ordered In0.5Ga0.5S, atomically thin sheet by HSE03 -> calculated band gap 2.52 eV